First-principles data

formula & symmetry & method & remark & result \\
\hline
Cs3Y3PuS8 & R-3m & r2SCAN+rVV10 shifted to the HSE06 gap & - & calculated energy difference ΔE (absorption onset minus band gap) 0.18 eV; photon energy at which the direct absorption coefficient reaches 10 μm⁻¹ 4.02 eV; linear absorption coefficient (direct transitions, 589 nm) 0.00 per μm; theoretical maximum power conversion efficiency of a 0.5 μm thick solar cell from direct absorption 16.7 % \\
Bi$_{2}$Au$_{4}$Ba$_{3}$ & C2/m, No. 12 & r2SCAN+rVV10 & - & average imaginary part of the interband relative permittivity (800–2500 nm) 12 \\
C$_{2}$H$_{7}$O$_{8}$PSr & P2$_{1}$/c, No. 14 & hybrid DFT (HSE06) & - & calculated direct gap E$_{g}$^dir 6.98 eV; calculated energy gap including spin-orbit interaction 6.88 eV \\
BaAg2Se2 & I4/mmm & r2SCAN+rVV10 & - & effective hole mass parallel to the ab plane 1.2 mₑ; hole effective mass along the c axis 0.61 mₑ \\
Fe$_{5}$Nb$_{2}$GeB$_{2}$ & P4/mbm, No. 127 & DFT (r2SCAN) & - & d$_{NN}$(Fe–B) 2.09 angstrom; d$_{NN}$(Fe–Ge) 2.47 angstrom; d$_{NN}$(Nb–B) 2.48 angstrom \\
Pt$_{2}$B & Pnma, No. 62 & DFT (r2SCAN) & - & average imaginary part of the interband relative permittivity (800–2500 nm) 21 \\
TaHf$_{5}$C$_{4}$ & C2/m, No. 12 & DFT (r2SCAN) & - & elastic stiffness constant C$_{11}$ 395 GPa; elastic stiffness constant C$_{12}$ 96.9 GPa; elastic stiffness constant C$_{13}$ 115 GPa; elastic stiffness constant C$_{22}$ 412 GPa; elastic stiffness constant C$_{23}$ 95.3 GPa; elastic stiffness constant C$_{33}$ 332 GPa \\
InAgF$_{6}$ & R-3, No. 148 & DFT (r2SCAN) & - & Pugh's ratio B/G 1.43; longitudinal acoustic velocity 3.49 km s⁻¹; v$_{t}$ 2.10 km s⁻¹; average sound velocity 2.32 km s⁻¹; θ$_{D}$ 288 K; minimum lattice thermal conductivity 0.74 W m-1 K-1 \\
La$_{5}$PTe$_{5}$ & C2/m, No. 12 & r2SCAN+rVV10 & - & volume per atom 35.2 Å³/atom \\
YAuS2 & R-3m & r2SCAN+rVV10 & - & d$_{NN}$(Au–S) 2.28 angstrom; d$_{NN}$(Y–S) 2.73 angstrom \\
CsCl-type uranium antimonide & - & r2SCAN+rVV10 & metallic, and in good metals electrons carry most of the heat & Pugh's ratio B/G 2.51; longitudinal acoustic velocity 3.41 km s⁻¹; v$_{t}$ 1.74 km s⁻¹; average sound velocity 1.95 km s⁻¹; θ$_{D}$ 195 K; minimum lattice thermal conductivity 0.44 W m-1 K-1 \\
CaCu4Zn & F-43m & DFT (r2SCAN) & - & NN Cu–Cu separation 2.47 angstrom; d$_{NN}$(Cu–Zn) 2.92 angstrom; d$_{NN}$(Ca–Cu) 2.93 angstrom \\
Au6Ga2Al & P-62m & DFT (r2SCAN) & - & unscreened intraband plasma energy 6.87 eV; lowest bare plasma energy over all polarisations 6.61 eV; LSPR quality factor −ε′/ε″ (λ = 633 nm) 1.0; total solar absorptance of an opaque surface 19 %; fraction of daylight transmitted by a 10-nm-thick film 20 %; spectral width of the indefinite-permittivity range 0.00 eV \\
Pd$_{6}$MgAs$_{2}$ & C2/m, No. 12 & DFT (r2SCAN) & - & zz component of the Mg electric-field-gradient tensor in its principal axis system 0.70 ×10²¹ V/m²; electric field gradient asymmetry η at the magnesium nucleus 0.09; Mg quadrupolar coupling magnitude 3.39 MHz; highest nuclear quadrupole resonance frequency of magnesium 1.02 MHz; zz component of the As electric-field-gradient tensor in its principal axis system 3.61 ×10²¹ V/m²; electric field gradient asymmetry η at the arsenic nucleus 0.75 \\
Pt$_{2}$Pd$_{3}$Mg$_{4}$ & P-3m1, No. 164 & DFT (r2SCAN) & - & calculated band-gap energy 0.00 eV \\
ZnCuPt & Imm2, No. 44 & DFT (r2SCAN) & - & zz component of the Cu electric-field-gradient tensor in its principal axis system 1.49 ×10²¹ V/m²; electric field gradient asymmetry η at the copper nucleus 0.75; Cu quadrupolar coupling magnitude 7.91 MHz; highest nuclear quadrupole resonance frequency of copper 4.31 MHz; zz component of the Zn electric-field-gradient tensor in its principal axis system 3.12 ×10²¹ V/m²; electric field gradient asymmetry η at the zinc nucleus 0.06 \\
Ag$_{9}$Cu & Cmmm, No. 65 & DFT (r2SCAN) & - & DOS at E$_{F}$ 0.28 per eV per atom \\
V$_{2}$Ti$_{2}$O$_{7}$ & P1, No. 1 & r2SCAN+U & - & elastic stiffness constant C$_{11}$ 207 GPa; elastic stiffness constant C$_{12}$ 88.1 GPa; elastic stiffness constant C$_{13}$ 94.7 GPa; elastic stiffness constant C$_{22}$ 189 GPa; elastic stiffness constant C$_{23}$ 77.6 GPa; elastic stiffness constant C$_{33}$ 265 GPa \\
Zn$_{7}$Pt$_{4}$La$_{3}$ & C2/m, No. 12 & DFT (r2SCAN) & - & volume per atom 19.1 Å³/atom \\
MoTlLiCl$_{6}$ & C2, No. 5 & r2SCAN+U+rVV10 & - & saturation magnetic polarisation J$_{s}$ 0.096 T \\
CuLa$_{3}$N & P4/mbm, No. 127 & r2SCAN+rVV10 & - & enthalpy of formation -0.64 eV/atom \\
Zn$_{2}$B$_{2}$O$_{5}$ & P-1, No. 2 & DFT (r2SCAN) & - & calculated band-gap energy 4.40 eV \\
MnZnKCl$_{5}$ & C2/c, No. 15 & r2SCAN+U+rVV10 & - & occupation n_3p per K atom 6.0; centre of gravity of the occupied K 3p states with respect to the top of the valence band -11.81 eV; occupation n_3d per Zn atom 10; centre of gravity of the occupied Zn 3d states with respect to the top of the valence band -5.61 eV; occupation n_3d per Mn atom 5.2; centre of gravity of the occupied Mn 3d states with respect to the top of the valence band -2.64 eV \\
Sr2ZnTe2F2 & P-4m2 & DFT (r2SCAN) & - & in-plane (ab) electron effective mass 0.23 mₑ; electron effective mass m$_{e}$* along the c direction 0.54 mₑ \\
UNaBr$_{5}$ & C2/c, No. 15 & r2SCAN+U shifted to the HSE06 gap & - & refractive index (589 nm, 55° from c) 1.79; real part of the refractive index for E ∥ b at 589 nm 1.86; refractive index at 589 nm in a direction 30° from the a axis 1.87 \\
FeTi2O5 & Cmcm & r2SCAN+U & - & d$_{NN}$(Ti–O) 1.82 angstrom; d$_{NN}$(Fe–O) 2.01 angstrom \\
VZnMg$_{14}$O$_{16}$ & P4/mmm, No. 123 & r2SCAN+U & - & average QTAIM charge of Mg 1.74 e; average QTAIM charge of Zn 1.30 e; average QTAIM charge of V 1.45 e; average QTAIM charge of O -1.70 e \\
Ga$_{6}$Ce & P4/nbm, No. 125 & DFT (r2SCAN) & - & volume-normalised absorption cross-section of a small spherical particle in water over 400–700 nm 9.1 μm²/μm³; volume-normalised absorption cross-section of a small spherical particle in water over 700–1350 nm 3.4 μm²/μm³ \\
GaInS$_{3}$ & Cmc2$_{1}$, No. 36 & r2SCAN+rVV10 & - & effective hole mass parallel to b 0.58 mₑ; m$_{h}$* along a 1.1 mₑ; hole effective mass along the c axis 2.6 mₑ \\
NiEuGe$_{2}$ & Cmcm, No. 63 & DFT (r2SCAN) & - & occupation n_4s per Ge atom 1.3; normalized first moment of the occupied Ge 4s projected density of states about E$_{F}$ -8.83 eV; occupation n_4p per Ge atom 2.8; normalized first moment of the occupied Ge 4p projected density of states about E$_{F}$ -3.07 eV \\
MnZnGa2 & P4/mmm & DFT (r2SCAN) & - & unscreened intraband plasma energy 5.59 eV; lowest volume plasmon energy E$_{p}$ 14.72 eV; LSPR quality factor −ε′/ε″ (λ = 633 nm) 0.15; total solar absorptance of an opaque surface 35 %; fraction of daylight transmitted by a 10-nm-thick film 14 %; spectral width of the indefinite-permittivity range 0.00 eV \\
BiPt$_{9}$Sc$_{2}$ & P4/mmm, No. 123 & DFT (r2SCAN) & - & Fermi-level DOS projected onto Sc 3d orbitals (per eV per Sc atom) 0.17; Fermi-level DOS projected onto Pt 5d orbitals (per eV per Pt atom) 0.56; Fermi-level DOS projected onto Bi 6s orbitals (per eV per Bi atom) 0.008; Fermi-level DOS projected onto Bi 6p orbitals (per eV per Bi atom) 0.18 \\